DFT (r2SCAN) gives a pair of substitutional Ag and F atoms on the Cu sublattice of copper in Fm-3m, no. 225 (108-site supercell, 2.80 Å apart, on lattice sites 2.53 Å apart, sharing no host neighbours) a nearest F–Cu separation of 2.22 angstrom and a displacement of F from the ideal lattice site of 0.40 angstrom.